DFT results

With DFT-PBEsol, we obtain for CaPbSn4 (Immm) a formation energy from the elements of -0.28 eV atom⁻¹.